First-principles data

We ran r2SCAN meta-GGA on Ta5Nb3C4 (space group P3m1, trigonal) and found that its minimum plasma energy ħω_p over all directions is 3.26 eV, its max. eigenvalue of the ω_p tensor is 3.68 eV, its ω_p,a is 3.26 eV, its b-axis plasma frequency is 3.26 eV, its unscreened plasma frequency along c is 3.68 eV and its Fermi velocity (RMS average) is 5.27 10⁵ m/s.
We ran r2SCAN meta-GGA on Pt4Si7 (space group R-3m, rhombohedral) and found that its minimum plasma energy ħω_p over all directions is 2.52 eV, its max. eigenvalue of the ω_p tensor is 4.72 eV, its ω_p,a is 4.72 eV, its b-axis plasma frequency is 4.72 eV, its unscreened plasma frequency along c is 2.52 eV and its Fermi velocity (RMS average) is 7.17 10⁵ m/s.